According to HSE06, Ag₂BiPO₆ (C2/m) (on the lattice of Ag2VPO6) has a calculated smallest direct gap of 1.895 eV. According to ωB97X, LaY₄AlO₉ (Cm) has a calculated smallest direct gap of 10.37 eV. At the DD-RSH-CAM level, SrCaBi₄O₈ (Cm) shows a calculated smallest direct gap of 4.626 eV and a median optical transition energy E_med of 8.360 eV. According to GW (G0W0 from HSE06), Au₅LaS₄ (P1̄) has a calculated smallest direct gap of 1.715 eV.